Calculated properties

According to r2SCAN+rVV10, Ca3Tl3SeS2Cl3 [Cm, no. 8] has an average nearest-neighbor distance around Se (CN = 6) of 2.977 Å and an average nearest-neighbor distance around S (CN = 6) of 2.883 Å.
At the r2SCAN+D3(BJ) level, Bi4Te4SeS [P2/m, no. 10] shows an average nearest-neighbor distance around Se (CN = 6) of 3.073 Å and an average nearest-neighbor distance around S (CN = 6) of 3.028 Å.